Computed values

- GaYO3 (R-3c): r²SCAN (remark: doubtful: it includes the strain energy of another functional's geometry) ΔHf -3.0 eV/atom
- PtZrS2Se2 (No. 156), +0.75% shear, axes [0001] and [1-100]: PBE+D3(BJ) strain energy Es 0.042 meV per atom, σ_shear 0.072 GPa
- phenacite-type Ge3N4, (0001)-plane biaxial strain: -3.6%, cell clamped out of plane: WC strain energy Es 44.97 meV per atom, mean in-plane stress (negative in compression) -17.07 GPa
- ordered NiP0.5As0.5 (No. 38), +4.5% strain applied along the [010] axis: GGA-PBEsol cell volume per atom 13 Å^3/atom
- Al5InGa2Sb2As6 (Pm), -1% uniaxial strain along [010]: MACE-MPA-0 (machine-learned potential) strain energy Es 0.602 meV per atom, uniaxial stress (+ tensile, − compressive) -0.760 GPa
- MoZrS4 (No. 187), +0.75% strain applied along the [11-20] axis: PBE+D3(BJ) (remark: doubtful) DOS near EF (about ±0.2 eV) 0.170 states/eV per atom
- Hg3Cd3MgTe7 (No. 160), (0001) in-plane biaxial strain of -1%: GGA-PBEsol strain energy Es 1.675 meV per atom, mean in-plane stress (negative in compression) -0.739 GPa
- In2GeSiO7 (Cm), -3% biaxial strain in the (001) plane, other dimensions held: GGA-PBEsol electron effective mass 0.31 m_0
- Ni5Fe (No. 164), external pressure of 2 GPa: GGA-PBE ΔV/V0 -1.010 %
- CoY2C4 (No. 72): GGA-PBE a-axis lattice constant 7.442 Å, cell length b 9.656 Å, unit-cell parameter c 5.054 Å
- WHf (No. 221), (110)-plane biaxial strain: +2.4%, cell clamped out of plane: GGA-PBEsol lowest optical phonon frequency at Γ (imaginary shown as negative) 142.9 cm^-1
- Mo6Cu7 (R-3m), +1% biaxial strain in the (0001) plane: MACE-MPA-0 (machine-learned potential) strain energy Es 3.364 meV per atom, mean in-plane stress (negative in compression) 3.933 GPa
- ordered BaZr0.5Ti0.5O3 (No. 123), +1.2% shear, axes [100] and [001]: optB88-vdW (remark: doubtful) electron effective mass 0.71 m_0
- ordered Hf0.25Ti0.75O2 (No. 12), (100) in-plane biaxial strain of -2%: GGA-PBE hole effective mass (harmonic mean over directions) 5.268 m_0
- HgPbSeTe (No. 160): SevenNet-0 (machine-learned potential) stiffness matrix element C44 3.15 GPa
- wurtzite InP (P63mc), -0.8% uniaxial strain along [1-100]: Vashishta (force field) lowest optical phonon frequency at Γ (imaginary shown as negative) 77.69 cm^-1